Crystal, Space group, Case, Method, Remark, Result
ordered Mg0.5Hg0.5Se0.5Te0.5, #160, -, DFT-PBEsol, doubtful: the gap is so narrow that the bands may be inverted, electron effective mass 0.04 electron masses
Mg2PtAuGa, C2/c, -, DFT-PBEsol, -, density of states within about 0.4 eV of the Fermi level 0.306 states/eV per atom; shear modulus (Hill average) 44.03 GPa; Young's modulus (Hill average) 115.1 GPa; highest zone-centre vibration of the computed cell 285.7 cm⁻¹; Poisson's ratio (Hill average) 0.308; longitudinal speed of sound in a polycrystal 4.098 km/s
RuLaCa2Sr, #123, -, vdW-DF, -, theoretical band gap 0.00 eV
Sc2AsPO6, #160, -, DFT-r2SCAN, -, volume 14.4 Å³ per atom
CuLaO3, #167, -1% biaxial strain in the (10-10) plane, DFT-HSE06, doubtful, theoretical smallest direct gap 0.556 eV
NaCuS, F-43m, -, mBEEF, -, hole mass (harmonic mean over directions) 0.564 m_e
ordered Sn0.25Ge0.125Si0.625, #156, +1.6% biaxial strain in the (0001) plane, DFT-PBEsol, -, theoretical band gap 0.00 eV
PtBr3I, #12, -, r2SCAN+D3(BJ), -, bulk modulus 26 GPa
SnTi2, #139, +2.4% shear strain between [001] and [100], WC, -, density of states within about 0.2 eV of the Fermi level 1.092 states/eV per atom; mean Fermi velocity 1.857 10⁵ m/s
CrTaN, #129, on the lattice of ZrCrN, DFT-r2SCAN, without LO-TO splitting, highest zone-center phonon 546 cm⁻¹
PdK2O3, #12, -, DFT-PBEsol, -, volume 13.8 Å³ per atom
AuSn, P6/mmm, -, DFT-HSE06, doubtful: it relaxed to a cell whose proportions differ from the given one's by over 8%, lowest optical phonon at the zone centre (negative if imaginary) -58.45 cm⁻¹